Computed values

HSE06 predicts that rhombohedral Fe3V2WP6O24 [R3, no. 146] has a calculated energy gap of 1.6 eV.
r²SCAN+rVV10 predicts that hexagonal FeTm6Sb2 [P-62m, no. 189] has a C11 of 121 GPa, a C12 of 48.2 GPa, a C13 of 46.3 GPa, a C33 of 97.8 GPa and a C44 of 56.1 GPa.
r²SCAN predicts that orthorhombic RhErSi [Pnma, no. 62] has an absorptive part of the interband relative permittivity at 3 eV of 12 and an absorptive part of the interband relative permittivity at 5 eV of 7.7.
r²SCAN+rVV10 predicts that monoclinic AcYCs2S4 [P2/m, no. 10] has an E_hull of 27 meV atom⁻¹, a crystal binding energy relative to isolated atoms of 4.91 eV/atom, a theoretical density of 4.66 g/cm^3 and a formation enthalpy with spin-orbit coupling of -2.159 eV/atom.
r²SCAN+U gives Ba2La2Mn4O11 [Cmmm] a mh* along a of 0.27 m_e and a c-axis hole effective mass of 4.9 m_e.
r²SCAN+rVV10 predicts that orthorhombic ordered CsGe0.5Si0.5Te2 [Fddd, no. 70] has a principal component of the electric field gradient at the cesium site of 6.77 ×10²¹ V/m², a quadrupole asymmetry parameter for cesium of 0.41, a size of the Cs NMR quadrupolar coupling CQ of 0.561 MHz, a frequency of the uppermost Cs NQR line of 0.118 MHz, a principal component of the electric field gradient at the germanium site of -1.02 ×10²¹ V/m² and a quadrupole asymmetry parameter for germanium of 0.52.
r²SCAN predicts that monoclinic SnPd2Ba2 [C2/c, no. 15] has a reflectivity (450 nm) of 42 %, a reflectivity (550 nm) of 51 %, a reflectivity (633 nm) of 51 % and a reflectivity (650 nm) of 51 %.
r²SCAN+U predicts that monoclinic MoMnF5 [C2/c, no. 15] has a dE_g/dP of -7.7 meV/GPa, a calculated volume deformation potential of the band gap aV of 0.51 eV, a calculated aV (lowest direct gap) of -2.05 eV, a d ln μ/d ln V of the magnetic moment μ of 0.06 and a hydrostatic bulk modulus of 66.0 GPa.
r²SCAN gives monoclinic La2SiBC [P21/m, no. 11] a n(La 5d) per atom summed over filled states of 2.0, a centroid of the occupied La 5d PDOS (EF = 0) of -2.51 eV, a n(La 4f) per atom summed over filled states of 0.2, a centroid of the occupied La 4f PDOS (EF = 0) of -1.87 eV, a n(Si 3p) per atom summed over filled states of 2.8 and a centroid of the occupied Si 3p PDOS (EF = 0) of -2.34 eV.
r²SCAN gives orthorhombic Sc3Y [Imm2, no. 44] a modulus of rigidity (G) of 32.8 GPa, a Young's modulus of 81.1 GPa, a Poisson coefficient of 0.24, a theoretical density of 3.43 g/cm^3, a hydrostatic bulk modulus of 51.1 GPa and a universal anisotropy of 0.13.
r²SCAN predicts that Au3Al [Immm] has a L* value of 84, a CIE a* of 1, a CIE 1976 b* coordinate of 6 and a C* value in CIELAB color space of 6.
r²SCAN gives MnNi3Zn4 [Immm] a density of states at the Fermi energy of 0.30 per eV per atom.
r²SCAN+rVV10 predicts that monoclinic PS3F [Pc, no. 7] has an E_hull of 79 meV atom⁻¹, a crystal binding energy relative to isolated atoms of 3.47 eV/atom and a theoretical density of 2.17 g/cm^3.
r²SCAN+rVV10 gives monoclinic NdPrK2Se4 [P2/m, no. 10] a n(K 3p) per atom summed over filled states of 6.0, a potassium 3p band centre (filled states only, valence band top at zero) of -12.96 eV, a n(Pr 5d) per atom summed over filled states of 1.8, a n(Nd 5d) per atom summed over filled states of 1.8, a n(Se 4p) per atom summed over filled states of 4.9 and a selenium 4p band centre (filled states only, valence band top at zero) of -1.34 eV.
r²SCAN predicts that tetragonal PdRu2Ti3 [P4/mmm, no. 123] has a n(Ti 3d) per atom summed over filled states of 2.8, a centroid of the occupied Ti 3d PDOS (EF = 0) of -2.70 eV, a n(Ru 4d) per atom summed over filled states of 7.4, a centroid of the occupied Ru 4d PDOS (EF = 0) of -3.22 eV, a n(Pd 4d) per atom summed over filled states of 9.2 and a centroid of the occupied Pd 4d PDOS (EF = 0) of -4.14 eV.
r²SCAN gives Ti4AuC2S [P-6m2] a hyperbolic bandwidth of 0.00 eV and an average interband contribution to Im(ε) in the 800–2500 nm range of 43.
r²SCAN predicts that orthorhombic Ag3Te2 [Ibam, no. 72] has a bare Drude plasma energy of 3.47 eV, a minimum unscreened plasma energy over polarizations of 1.77 eV, a ħω of the lowest plasmon of 1.76 eV, a width of the transparent region above the plasmon frequency of 0.00 eV, a fraction of incident sunlight absorbed by an opaque specimen of 55 % and a visible light transmittance of a 10 nm film of 56 %.
r²SCAN predicts that tetragonal Tb4PmN5 [I4/m, no. 87] has an electron density-of-states effective mass of 0.49 m_e, a CB effective density of states at room temperature of 8.7e+18 cm⁻³, an energy separation to the next conduction band of 1.33 eV, a hole eff. mass of 0.47 m_e, a hole DOS mass mdh of 1.2 m_e and a 300 K effective density of valence-band states NV of 3.2e+19 cm⁻³.
r²SCAN predicts that rock-salt ScP has a modulus of rigidity (G) of 70.0 GPa, a Young's modulus of 171 GPa, a Poisson coefficient of 0.22, a theoretical density of 3.35 g/cm^3, a hydrostatic bulk modulus of 103 GPa and a universal anisotropy of 0.30. In experiments on ScP (Fm-3m), the density is 3.28 g/cm³ (X-ray).
r²SCAN+rVV10 predicts that Cs2SrCaI6 [Fm-3m] has a n(Cs 5p) per atom summed over filled states of 6.0, a cesium 5p band centre (filled states only, valence band top at zero) of -7.57 eV, a n(I 5p) per atom summed over filled states of 5.7 and an iodine 5p band centre (filled states only, valence band top at zero) of -1.08 eV.
r²SCAN predicts that Rb3CaPb2F9 [P-3m1] has a n(F 2p) per atom summed over filled states of 5.7 and a fluorine 2p band centre (filled states only, valence band top at zero) of -3.35 eV.
r²SCAN with spin–orbit coupling predicts that tetragonal ZnBaF4 [I4/mcm, no. 140] has a SOC-induced valence-band spin splitting of 0.00 meV, a k-linear spin-splitting coefficient of the valence band of 0.00 eV Å, a spin splitting of the conduction band of 0.00 meV and a conduction band spin splitting parameter αc of 0.00 eV Å.
r²SCAN+rVV10 gives monoclinic C5H8Cl3MnNO [P21/c, no. 14] an average spin moment per Mn atom including induced moments of 5 μ_B.
HSE06 predicts that monoclinic MnBiCaO5 [P21/c, no. 14] has a calculated energy gap of 2.7 eV.
r²SCAN gives tetragonal ZnCoMn2 [P4mm, no. 99] a mean atoms-in-molecules (AIM) basin volume for Mn of 12.7 Å^3, a mean atoms-in-molecules (AIM) basin volume for Co of 13.1 Å^3 and a mean atoms-in-molecules (AIM) basin volume for Zn of 13.6 Å^3.
r²SCAN+rVV10 predicts that monoclinic TbN3O9 [P21/c, no. 14] (remark: 4f levels left out) has an E_hull of 0.0 meV atom⁻¹ and a theoretical density of 3.60 g/cm^3.
r²SCAN with spin–orbit coupling predicts that hexagonal ReRb2H9 [P-62m, no. 189] has a SOC-induced valence-band spin splitting of 1 meV and a spin splitting of the conduction band of 0.00 meV.
r²SCAN predicts that tetragonal Co9ErSi2 [I41/amd, no. 141] has a theoretical density of 8.66 g/cm^3.
r²SCAN gives SrCaNi2In4 [Amm2] a calculated energy gap of 0.0 eV.
r²SCAN predicts that hexagonal Pd2La2SiAs [P-6m2, no. 187] has a mean Bader charge on lanthanum atoms of 1.64 e, a mean Bader charge on palladium atoms of -0.86 e, a mean Bader charge on silicon atoms of -0.64 e and a mean Bader charge on arsenic atoms of -0.93 e.
r²SCAN gives triclinic Ba3Ge2B6O16 [P-1, no. 2] a dE_g/dP of 38.4 meV/GPa, a calculated volume deformation potential of the band gap aV of -3.03 eV, a calculated aV (lowest direct gap) of -2.56 eV and a hydrostatic bulk modulus of 78.8 GPa.
r²SCAN+U predicts that RbK2CrO4 [Fmm2] has a minimum Cr–O interatomic distance of 1.70 angstrom, a minimum K–O interatomic distance of 2.58 angstrom and a minimum Rb–O interatomic distance of 2.92 angstrom.